DFT results

## cubic TiAgZnAl [F-43m]
DFT-r2SCAN results
energy of formation: -0.08 eV/atom